Q: What does ωB97M-V//ωB97X-D3(BJ) give for TiF₄ + Si₂Cl₆ → Ti(SiCl₃)F₃ + SiCl₃F (silylation, gas phase)?
A: The Eckart tunneling coefficient of the highest-lying transition state at 100 °C is 1, the Eckart tunneling coefficient of the highest-lying transition state at 200 °C is 1, the Eckart tunneling coefficient of the highest-lying transition state at 300 °C is 1 and the Eckart tunneling coefficient of the highest-lying transition state at 400 °C is 1.

Q: What does r2SCAN-D4//ωB97X-D3(BJ) give for electron-impact dissociative attachment of SnH₂Cl₂ gas forming SnHCl₂ and H⁻ (remark: not checked against measurements)?
A: The thermodynamic threshold energy at 0 K is 2.20 eV.